According to r2SCAN, BaZnAm2O5 in I4/mcm has a μ0M of 1.07 T.

At the r2SCAN+U level, CrTiMoO6 in P42nm shows a μ0M of 0.49 T.

According to r2SCAN+U, Ce4O3Cl4 in Pmm2 has a μ0M of 0.10 T.

At the r2SCAN level, RbK2NpF6 in P21/c shows a μ0M of 0.22 T.

At the r2SCAN level, Ca2AmSbO6 in Pc shows a μ0M of 0.52 T.

At the r2SCAN level, RhIr2O6 in P321 shows a μ0M of 0.18 T and a spin polarization ratio at the Fermi level of 6 %.

At the r2SCAN level, Nb3Ni3C in Fd-3m shows a μ0M of 0.16 T and a spin polarization ratio at the Fermi level of 16 %.

According to r2SCAN, Fe3Rh4Ge in P4/mmm has a μ0M of 0.43 T and a spin polarization ratio at the Fermi level of -37 %.

According to r2SCAN, CaHfRuO6 in P-31c has a μ0M of 0.20 T and a spin polarization ratio at the Fermi level of 100 %.

According to r2SCAN+rVV10, C17H11CoN3O4 in Pc has a μ0M of 0.098 T.

At the r2SCAN level, La2GeSi2 in Cmcm shows a μ0M of 0.040 T and a spin polarization ratio at the Fermi level of -29 %.

According to r2SCAN, Sc4FePd3 in P4/mmm has a μ0M of 0.10 T and a spin polarization ratio at the Fermi level of -21 %.